Compound, System, Theory, Remark, Nuclear quadrupole coupling constant C_Q of ⁶⁷Zn [MHz], Asymmetry parameter of the nuclear quadrupole interaction
amorphous InGaZnO4, "Zn atom (neighbours O at 1.99, 2.01, 2.08 and 2.08 Å; nearest metal Ga at 2.86 Å; 2.27 Å from the defect) at an O vacancy (charge +2; the missing O was bonded to 1 Ga and 2 Zn; nearest metals Zn at 2.3 Å, Zn at 3.0 Å, Ga at 3.4 Å, Zn at 3.5 Å and Ga at 3.6 Å)", r2SCAN meta-GGA, such values missed their lab check; a learned potential made the glass; includes a lasting rearrangement of the glass, -17.4, 0.55